DFT results

compound  system  functional  remark  result
clean (100) surface of TiN  reaction [CH3O]* + Mo(PhEt)2 → [CH3O]Mo(PhEt)* + PhEt (Mo(PhEt)2 = bis(ethylbenzene)molybdenum) at a full inhibitor layer of trimethoxy(propyl)silane (bound by Si(nPr)(OMe)3 → SiC5H13O2* + CH3O*; 1.7 per nm²), less one molecule per cell,, 1.78 nm² periodic slab model  rev-vdW-DF2//r2SCAN+rVV10  not checked against measurements; from a constrained structure, not a true saddle; its electronic state is in doubt  transition-state energy relative to the separated reactants 1.74 eV; surface reaction barrier starting from the adsorbed state 2.55 eV
amorphous Si3N4 with surface densities of 4.3 NH2 and 4.3 NH per nm²  reaction [C5H7O2]* + Hf(NEtMe)4 → NEtMe* + [C5H7O2]Hf(NEtMe)3 (Hf(NEtMe)4 = tetrakis(ethylmethylamido)hafnium) at a full inhibitor layer of acetylacetone (enol) (bound by Hacac + NH2* → C5H7O2* + NH3; 3.4 per nm²), less one molecule per cell,, 1.16 nm² periodic slab model  r2SCAN+rVV10  not checked against measurements; from a constrained structure, not a true saddle; its edge-sharing tetrahedra may be unusually reactive; one patch of a glass that a learned potential made; the slab has a lower form  transition-state energy relative to the separated reactants 2.81 eV
Si30C10O55H30 supercell representing OSG (SiCOH) with 1 terminal methyl per 3 Si  reaction Si-CH3 + H2O → Si-OH + CH4 of one molecule with one Si-CH3 bond, at one 1.83 Å bond picked as typical, with the attacked Si bonded to O at 1.61, O at 1.62, O at 1.64 and C at 1.83 Å, and the leaving C to 3 H and 1 Si at angles of 110°, 111° and 112° to the bond  r2SCAN+rVV10  barely checked against measurements; the glass is a bond-switching model; probably about 0.2 eV too low, to judge by coupled cluster on molecules  E_TS (vs. free gas + empty glass) 1.76 eV; activation energy E_a from the lowest-energy pre-reaction state at the bond 2.12 eV
bare Ru(0001)  reaction [C2H5O]* + HfI4 → I* + [C2H5O]HfI3 at a full inhibitor layer of ethanol (bound by EtOH → C2H5O* + ½ H2; 5.7 per nm²), less one molecule per cell,, 1.57 nm² cell  optB88-vdW//r2SCAN+rVV10  not checked against measurements; a lower path may exist; from a constrained structure, not a true saddle; the top may be a constrained point on the way into the layer  transition-state energy relative to the separated reactants -0.26 eV
H-free amorphous silicon oxycarbide with 9 at.% C (Si42C10O64 model)  reaction Si-C + HF → Si-F + H-C of one molecule with one Si-C bond, min. found across such bonds  rev-vdW-DF2 on r2SCAN+rVV10 geometries  barely checked against measurements; the glass is a bond-switching model; probably about 0.2 eV too low, to judge by coupled cluster on molecules  E_TS (vs. free gas + empty glass) 0.82 eV
BPSG with an atomic ratio B:P:Si = 3:2:14 (modeled as Si28B6P4O75)  reaction B-O + H2 → B-H + H-O of one molecule with one B-O bond, one reaction site chosen for a low transition state: 1.37 Å bond, attacked B 3-fold coordinated by O, leaving O linked to 1 B and 1 Si at 129° from the bond  r2SCAN+rVV10  barely checked against measurements; the glass is a bond-switching model; probably about 0.2 eV too low, to judge by coupled cluster on molecules; the highest of 2 saddles  E_TS (vs. free gas + empty glass) 1.74 eV; activation energy E_a from the lowest-energy pre-reaction state at the bond 1.37 eV
amorphous phase of Al2O3  reaction Al-O + H2 → Al-H + H-O of one molecule with one Al-O bond, min. found across such bonds  r2SCAN+rVV10  barely checked against measurements; a learned potential made the glass; probably about 0.2 eV too low, to judge by coupled cluster on molecules; the search is unsure in glasses with a metal; includes a lasting rearrangement of the glass  E_TS (vs. free gas + empty glass) 0.54 eV
methylated amorphous SiO2 as a model for SiOCH, with 2.8 Si–CH3 nm⁻² and 1.4 OH nm⁻²  reaction O-H* + RuCpEt(CO)2 → O-RuEt(CO)2* + CpH (RuCpEt(CO)2 = dicarbonyl(cyclopentadienyl)(ethyl)ruthenium) at a full inhibitor layer of (dimethylamino)trimethylsilane (bound by SiMe3(NMe2) + H* → SiC3H9* + C2H7N; 0.7 per nm²), 1.45 nm² periodic slab model  r2SCAN+rVV10  not checked against measurements; one patch of a glass that a learned potential made; the slab may have a lower form  transition-state energy relative to the separated reactants 1.06 eV; surface reaction barrier starting from the adsorbed state 1.69 eV; E_TS(inhibited) − E_TS(uninhibited), each at its best site 0.54 eV; ΔE_rxn (separated reactants → adsorbed products) 0.67 eV; overall energy change of reaction from isolated reactants to isolated products 1.63 eV
SiOCN glass (H atomic fraction 11%, model stoichiometry Si40O40N18C10H14)  reaction Si-O + HF → Si-F + H-O of one molecule with one Si-O bond, attack at the Si of one SiO3N1 unit, 1.62 Å bond taken as typical, leaving O shared by 2 Si with a bridging angle of 120°  rev-vdW-DF2 on r2SCAN+rVV10 geometries  barely checked against measurements; the glass is a bond-switching model; probably about 0.2 eV too low, to judge by coupled cluster on molecules; the attacked bond doesn't fully break; a higher saddle may lie on the way  E_TS (vs. free gas + empty glass) 1.10 eV; activation energy E_a from the lowest-energy pre-reaction state at the bond 1.54 eV
clean (110) surface of molybdenum  reaction MoCp2H2 → MoH(C5H5)2* + H* (MoCp2H2 = bis(cyclopentadienyl)dihydridomolybdenum), 1.12 nm² periodic slab model  RPBE//r2SCAN+rVV10  r2SCAN+rVV10 missed its lab check on barriers; a lower path may exist; the saddle may be that of another motion  transition-state energy relative to the separated reactants -0.80 eV
amorphous HfO2 with 6.7 OH per nm²  reaction O-H* + Hf(NMe2)4 → O-Hf(NMe2)3* + HNMe2 (Hf(NMe2)4 = tetrakis(dimethylamido)hafnium) at a full inhibitor layer of butylphosphonic acid (bound by BuPO3H2 + OH* → PC4H10O3* + H2O; 3.3 per nm²), 1.19 nm² cell  ωB97M-V//r2SCAN+rVV10  not checked against measurements; from a constrained structure, not a true saddle; one patch of a glass that a learned potential made  transition-state energy relative to the separated reactants 1.02 eV; surface reaction barrier starting from the adsorbed state 1.89 eV; E_TS(inhibited) − E_TS(uninhibited), each at its best site 3.15 eV
amorphous Ta2O5 with 4.7 OH per nm²  reaction [C2H5O]* + MoO2Cl2 → Cl* + [C2H5O]MoO2Cl at a full inhibitor layer of ethanol (bound by EtOH + OH* → C2H5O* + H2O; 4.7 per nm²), 1.27 nm² cell  optB88-vdW//r2SCAN+rVV10  not checked against measurements; from a constrained structure, not a true saddle; one patch of a glass that a learned potential made; the products lie above the transition state; the slab has a lower form  transition-state energy relative to the separated reactants -0.66 eV
Cu2O(100) with 5.6 bridging OH per nm² (a model of copper's native oxide)  reaction O-[C3H9Si]* + HfCl4 → O-HfCl3* + [C3H9Si]Cl at a full inhibitor layer of (dimethylamino)trimethylsilane (bound by SiMe3(NMe2) + H* → SiC3H9* + C2H7N; 2.8 per nm²), less one molecule per cell,, 1.43 nm² cell  HSE06-D3(BJ)//r2SCAN+rVV10  not checked against measurements  transition-state energy relative to the separated reactants 0.58 eV; surface reaction barrier starting from the adsorbed state 2.29 eV; ΔE_rxn (separated reactants → adsorbed products) -0.44 eV; overall energy change of reaction from isolated reactants to isolated products -0.04 eV
clean (111) surface of platinum  reaction [C4H9S]* + HfCl4 → Cl* + [C4H9S]HfCl3 at a full inhibitor layer of butanethiol (bound by BuSH → C4H9S* + ½ H2; 5.4 per nm²), 1.67 nm² periodic slab model  optB88-vdW//r2SCAN+rVV10  not checked against measurements; from a constrained structure, not a true saddle; the products lie above the transition state  transition-state energy relative to the separated reactants 1.60 eV
non-crystalline RuO2 skin on Ru(0001) carrying 3.8 OH groups per nm² (native oxide of ruthenium, modelled)  reaction HfCl4 → HfCl3* + Cl* at a full inhibitor layer of bis(dimethylamino)dimethylsilane (bound by SiMe2(NMe2)2 + H* → SiC4H12N* + C2H7N; 1.9 per nm²), less one molecule per cell,, 1.57 nm² periodic slab model  optB88-vdW//r2SCAN+rVV10  not checked against measurements; its electronic state is in doubt; one patch of a glass that a learned potential made  transition-state energy relative to the separated reactants -1.95 eV; surface reaction barrier starting from the adsorbed state 0.02 eV; E_TS(inhibited) − E_TS(uninhibited), each at its best site -0.09 eV; ΔE_rxn (separated reactants → adsorbed products) -2.88 eV
clean (111) surface of copper  reaction [C5H4N]* + HfI4 → I* + [C5H4N]HfI3* at a full inhibitor layer of pyridine (bound by pyridine → C5H4N* + ½ H2; 4.7 per nm²), 1.48 nm² periodic slab model  rev-vdW-DF2//r2SCAN+rVV10  not checked against measurements; a higher saddle may lie on the way; from a constrained structure, not a true saddle  transition-state energy relative to the separated reactants 2.16 eV; surface reaction barrier starting from the adsorbed state 2.73 eV
clean (110) surface of tungsten  reaction C4H9* + H2O → C4H10 + OH* at a full inhibitor layer of butanethiol (bound by BuSH → C4H9* + S* + ½ H2; 2.7 per nm²), 1.48 nm² periodic slab model  RPBE//r2SCAN+rVV10  r2SCAN+rVV10 missed its lab check on layers' densities and losses  transition-state energy relative to the separated reactants 0.83 eV; ΔE_rxn (separated reactants → adsorbed products) -0.85 eV; overall energy change of reaction from isolated reactants to isolated products -1.36 eV; reaction energy between isolated reactants and isolated products, surface annealed -1.50 eV; desorption energy of the gaseous by-product -0.51 eV
chlorine-passivated Si0.5Ge0.5(100)-(2×1) surface with a single Cl on every dimer atom  reaction Cl* + Ge2H6 → H* + GeH2(GeH3)Cl, 1.22 nm² periodic slab model  HSE06-D3(BJ)//r2SCAN+rVV10  r2SCAN+rVV10 missed its lab check on barriers; a lower path may exist; one random arrangement of the alloy  transition-state energy relative to the separated reactants 1.04 eV
(2×1) Si(100) with Cl on every dimer atom, one each  etch step (*Ge)2SiCl2 + Cl(g) → (*Ge)SiCl3 + *Ge• (Cl• breaking the Si-Ge back bond, from the Si side; once the site has reacted with 1 Cl2; Ge in place of two of the site's Si neighbours), in-plane supercell area: 1.18 nm2  HSE06-D3(BJ)//r2SCAN+rVV10 with a CCSD(T) cluster correction  this method missed its lab check on barriers; includes the strain of a crowded layer; semilocal DFT tends to lower or remove radicals' barriers; the path was followed in a higher electronic state; the saddle may be that of another motion; without the halogen atom's spin-orbit coupling  transition-state energy relative to the separated reactants -0.15 eV
low-k organosilicate glass (SiCOH) with a 1:1 CH3:Si ratio (Si22C22O33H66 supercell)  reaction Si-CH3 + HF → Si-F + CH4 of one molecule with one Si-CH3 bond, at one 1.86 Å Si–C linkage selected for a low-energy saddle point, target Si bonded to 2 O and 2 C, leaving C to 3 H and 1 Si, with Si–C–X angles of 110°, 111° and 112°  r2SCAN on r2SCAN+rVV10 geometries  barely checked against measurements; the glass is a bond-switching model; probably about 0.2 eV too low, to judge by coupled cluster on molecules  E_TS (vs. free gas + empty glass) 1.35 eV; activation energy E_a from the lowest-energy pre-reaction state at the bond 1.75 eV
hydroxylated hexagonal La2O3(0001), with 10.0 OH per nm²  reaction O-H* + HfCl4 → O-HfCl3* + HCl, 1.20 nm² cell  optB88-vdW//r2SCAN+rVV10  r2SCAN+rVV10 missed its lab check on barriers; a higher saddle may lie on the way; other bonds change too; the saddle may be that of another motion; the slab has a lower form; the surface has many forms, and lower ones may exist  transition-state energy relative to the separated reactants -2.31 eV
amorphous TiO2  reaction Ti-O + H2 → Ti-H + H-O of one molecule with one Ti-O bond, at one 1.87 Å bond picked for a low transition state, with the attacked Ti bonded to 5 O, and the leaving O to 3 Ti at angles of 101° and 124° to the bond  PBE0-D3(BJ) on r2SCAN+rVV10 geometries  barely checked against measurements; a learned potential made the glass; other bonds change too; probably about 0.2 eV too low, to judge by coupled cluster on molecules; the search is unsure in glasses with a metal; reducing the cations instead may be far more favourable; the attacked bond doesn't fully break  E_TS (vs. free gas + empty glass) 1.09 eV
hydrogenated amorphous silicon carbonitride (SiCN:H) with 21% H (modelled as Si46N32C26H28)  reaction Si-C + HF → Si-F + H-C of one molecule with one Si-C bond, at one 1.91 Å bond picked as typical, with the attacked Si bonded to 2 N and 2 C, and the leaving C to 4 Si at angles of 98°, 118° and 137° to the bond  rev-vdW-DF2 on r2SCAN+rVV10 geometries  barely checked against measurements; the glass is a bond-switching model; this glass's gap and easiest reactions may be those of defects; probably about 0.2 eV too low, to judge by coupled cluster on molecules  E_TS (vs. free gas + empty glass) 0.87 eV; activation energy E_a from the lowest-energy pre-reaction state at the bond 0.56 eV
clean (0001) surface of cobalt  reaction Hf(NMe2)4 → Hf(NMe2)3* + NMe2* (Hf(NMe2)4 = tetrakis(dimethylamido)hafnium) at a full inhibitor layer of acetylacetone (enol) (bound by Hacac → C5H7O2* + ½ H2; 2.7 per nm²), less one molecule per cell,, 1.47 nm² periodic slab model  rev-vdW-DF2//r2SCAN+rVV10  not checked against measurements; an unconfirmed saddle; the inhibitors move aside, over an unknown barrier  transition-state energy relative to the separated reactants -0.12 eV; surface reaction barrier starting from the adsorbed state 0.26 eV